Computed values

MnRu$_{2}$Sb (No. 123) / PBEsol+DMFT / theoretical band gap 0.00 eV
Al$_{3}$CoCuNi (No. 51), 2/2 SL / SevenNet-0 (machine-learned potential) / shear modulus (Hill average) 22.05 GPa / Young's modulus (Hill average) 63.01 GPa / Poisson's ratio (Hill average) 0.428 / longitudinal speed of sound in a polycrystal 5.482 km/s / transverse speed of sound in a polycrystal 1.938 km/s / elastic Debye temperature 283.7 K
c-AsB / DFT-r2SCAN / hole mass (harmonic mean over directions) 0.218 m_e / median energy of the optical transitions 5.993 eV
NbRu (No. 123) / DFT-PBEsol / density of states within about 0.4 eV of the Fermi level 1.101 states/eV per atom
Mo2FeCoIr4 (Pmmm), 2 + 2 superlattice / DFT-HSE06 / density of states within about 0.4 eV of the Fermi level 0.584 states/eV per atom
PbSnTe$_{2}$ (No. 160) / MS-B86bl / volume 34.5 Å³ per atom
Ge$_{3}$Pt$_{4}$SiZr$_{4}$ (No. 6) / PET-OMAD-S (machine-learned potential) / volume 16.6 Å³ per atom
Bi$_{2}$Fe$_{2}$NSr$_{2}$ (No. 12) / PET-OMat-S (machine-learned potential) (remark: not the ground state) / volume 23.2 Å³ per atom
Au$_{2}$TaWZr$_{4}$ (No. 123), 1/1 SL / DFT-PBEsol / density of states within about 0.4 eV of the Fermi level 0.902 states/eV per atom
BaSrIn2Sn2H2 (Pm), 1 + 1 superlattice / DFT-PBEsol / hole mass (harmonic mean over directions) 0.091 m_e
Cu$_{2}$HgS$_{2}$SbSe$_{2}$ (No. 42), 1/1 SL / WC (remark: doubtful: the average over energy may be far from the value at the Fermi level itself, and can even change the other way) / density of states within about 0.4 eV of the Fermi level 0.333 states/eV per atom
AlGaS$_{2}$Te (No. 44), 1/1 SL / DFT-HSE06 / formation energy -0.84 eV per atom